Computed values

Within DFT-HSE06, Sc3AgAu2Al3 (P31c) (remark: doubtful) is found to have an excess enthalpy over a mechanical mixture of P-62c ScAuAl and P-62c ScAgAl of -1.551 meV per atom.